First-principles data

Q: What does DFT-r2SCAN give for a film with its surfaces parallel to the (111) planes of CaF2 (~13 Å thick, outermost F replaced by Br)?
A: The electron affinity χ is 3.2 eV.

Q: What does DFT-PBEsol give for ordered Ga0.25Al0.75As0.5P0.5 in Pm, no. 6?
A: The volume is 22 Å³/atom.

Q: What does DFT-HSE06 give for a (11-20)-oriented Mg2AsI surface in R3m, no. 160 (slab thickness = 8.8 Å)?
A: The electron affinity χ is 3.5 eV.

Q: What does DFT-PBEsol give for Ga3N2As in Imm2, no. 44?
A: The volume is 14 Å³/atom.